Simulation summary

r2SCAN molecular dynamics gives one impact of a neutral 25 eV Ar atom on chlorinated monoclinic HfO2(-111), with 2.3 terminal Cl and 6.9 bridging Cl per nm² (incident along the normal, aimed at a point 0.1 Å from the highest Hf atom, on a line that passes 0.10 Å from Hf at the top and 1.27 Å from O 1.5 Å below the top, slab at 0 K) (remark: one trajectory, not a mean) a maximum recoil energy of any Cl target atom of 1.83 eV.